When WSnS₄ (Imma, #74) is calculated with PET-OMAD-S (machine-learned potential), the cell volume per atom is 22 Å³ per atom. When MoWS₂Se₂ (Cm, #8) (+0.8% [010] uniaxial strain) is calculated with GFN1-xTB (tight binding), the cell volume per atom is 18 Å³ per atom. We ran PBE on PtNi3Pd2Si2 (Pm) and found that its average nearest-neighbor distance at the 8-coordinate Pd site is 2.618 Å. When SiGe (R3̄m, #166) (keeping the SiSn lattice) is calculated with MACE-MPA-0 (machine-learned potential), the K0 is 23 GPa.